Computed values

## orthorhombic YNi<sub>5</sub>Zn<sub>7</sub> (No. 44)
r²SCAN results
R(450 nm): 57 %
R(550 nm): 59 %
R(633 nm): 62 %
R(650 nm): 63 %

## tetragonal YZr<sub>2</sub>Rh<sub>2</sub> (No. 139)
r²SCAN results
R(450 nm): 46 %
R(550 nm): 51 %
R(633 nm): 51 %
R(650 nm): 51 %

## LaNiAl11 (C2/m)
r²SCAN results
R(450 nm): 73 %
R(550 nm): 75 %
R(633 nm): 78 %
R(650 nm): 78 %

## tetragonal Nb<sub>6</sub>MoZn (No. 139)
r²SCAN results
R(450 nm): 59 %
R(550 nm): 63 %
R(633 nm): 71 %
R(650 nm): 71 %

## tetragonal CaMgAu<sub>2</sub>Ga (No. 119)
r²SCAN results
R(450 nm): 54 %
R(550 nm): 78 %
R(633 nm): 82 %
R(650 nm): 81 %

## orthorhombic Pd<sub>5</sub>Ga<sub>2</sub>Ge (No. 55)
r²SCAN results
R(450 nm): 48 %
R(550 nm): 55 %
R(633 nm): 57 %
R(650 nm): 56 %

## hexagonal YNiAl (No. 189)
r²SCAN results
R(450 nm): 55 %
R(550 nm): 56 %
R(633 nm): 52 %
R(650 nm): 51 %

## monoclinic Ba<sub>4</sub>Ge<sub>2</sub>Bi<sub>5</sub> (No. 10)
r2SCAN+rVV10 results
R(450 nm): 48 %
R(550 nm): 47 %
R(633 nm): 43 %
R(650 nm): 43 %

## tetragonal EuPb (No. 123)
r²SCAN results
R(450 nm): 46 %
R(550 nm): 54 %
R(633 nm): 56 %
R(650 nm): 55 %

## Ba2Mg5Zn4 (C2/m)
r²SCAN results
R(450 nm): 62 %
R(550 nm): 66 %
R(633 nm): 67 %
R(650 nm): 68 %

## orthorhombic SrNi<sub>5</sub>P<sub>3</sub> (No. 63)
r²SCAN results
R(450 nm): 46 %
R(550 nm): 56 %
R(633 nm): 53 %
R(650 nm): 53 %

## La2PdPtSi4 (Amm2)
r²SCAN results
R(450 nm): 45 %
R(550 nm): 48 %
R(633 nm): 52 %
R(650 nm): 53 %

## rhombohedral WGa<sub>12</sub>Al<sub>6</sub> (No. 148)
r²SCAN results
R(450 nm): 69 %
R(550 nm): 70 %
R(633 nm): 72 %
R(650 nm): 72 %

## rhombohedral BaMgPtAg (No. 160)
r²SCAN results
R(450 nm): 41 %
R(550 nm): 53 %
R(633 nm): 56 %
R(650 nm): 56 %

## Y3Te2Se (I4/mmm)
r2SCAN+rVV10 results
R(450 nm): 14 %
R(550 nm): 32 %
R(633 nm): 60 %
R(650 nm): 63 %

## tetragonal La<sub>2</sub>MnAgN (No. 123)
r²SCAN results
R(450 nm): 40 %
R(550 nm): 46 %
R(633 nm): 48 %
R(650 nm): 46 %

## tetragonal CeRuAsO (No. 129)
r²SCAN results
R(450 nm): 34 %
R(550 nm): 40 %
R(633 nm): 45 %
R(650 nm): 46 %

## orthorhombic SrMgSn<sub>6</sub> (No. 38)
r²SCAN results
R(450 nm): 70 %
R(550 nm): 66 %
R(633 nm): 66 %
R(650 nm): 67 %

## tetragonal Al₄Fe₈U (#139)
r²SCAN results
R(450 nm): 55 %
R(550 nm): 60 %
R(633 nm): 63 %
R(650 nm): 64 %

## tetragonal Ca<sub>2</sub>ScPt<sub>3</sub>Ge<sub>4</sub> (No. 115)
r²SCAN results
R(450 nm): 50 %
R(550 nm): 52 %
R(633 nm): 48 %
R(650 nm): 48 %

## tetragonal Pt<sub>2</sub>AgGa<sub>2</sub> (No. 127)
r²SCAN results
R(450 nm): 47 %
R(550 nm): 52 %
R(633 nm): 56 %
R(650 nm): 56 %

## trigonal Sc<sub>2</sub>MgPd<sub>3</sub> (No. 164)
r²SCAN results
R(450 nm): 32 %
R(550 nm): 42 %
R(633 nm): 57 %
R(650 nm): 65 %

## orthorhombic CsPtUO<sub>6</sub> (No. 74)
r²SCAN results
R(450 nm): 26 %
R(550 nm): 21 %
R(633 nm): 18 %
R(650 nm): 17 %

## V3Cr2Ru (P4/mmm)
r²SCAN results
R(450 nm): 61 %
R(550 nm): 61 %
R(633 nm): 60 %
R(650 nm): 59 %

## tetragonal La<sub>2</sub>CdSi<sub>2</sub> (No. 127)
r²SCAN results
R(450 nm): 48 %
R(550 nm): 54 %
R(633 nm): 51 %
R(650 nm): 51 %

## tetragonal Ta<sub>5</sub>MnFe<sub>4</sub> (No. 123)
r²SCAN results
R(450 nm): 55 %
R(550 nm): 55 %
R(633 nm): 54 %
R(650 nm): 54 %

## monoclinic Pd<sub>2</sub>Pt<sub>3</sub>Ga (No. 12)
r²SCAN results
R(450 nm): 60 %
R(550 nm): 66 %
R(633 nm): 69 %
R(650 nm): 70 %

## tetragonal Sc<sub>2</sub>PdGe<sub>2</sub> (No. 127)
r²SCAN results
R(450 nm): 49 %
R(550 nm): 46 %
R(633 nm): 46 %
R(650 nm): 47 %

## orthorhombic Sr<sub>3</sub>Zn<sub>2</sub>Al<sub>3</sub> (No. 63)
r²SCAN results
R(450 nm): 52 %
R(550 nm): 51 %
R(633 nm): 52 %
R(650 nm): 52 %

## rhombohedral MgCo<sub>2</sub>Sn<sub>4</sub> (No. 166)
r²SCAN results
R(450 nm): 47 %
R(550 nm): 47 %
R(633 nm): 47 %
R(650 nm): 48 %

## rhombohedral Ca<sub>2</sub>Pd<sub>6</sub>SiB (No. 166)
r²SCAN results
R(450 nm): 50 %
R(550 nm): 57 %
R(633 nm): 50 %
R(650 nm): 48 %

## tetragonal CuMn<sub>2</sub>GeS<sub>4</sub> (No. 121)
r²SCAN results
R(450 nm): 27 %
R(550 nm): 23 %
R(633 nm): 28 %
R(650 nm): 29 %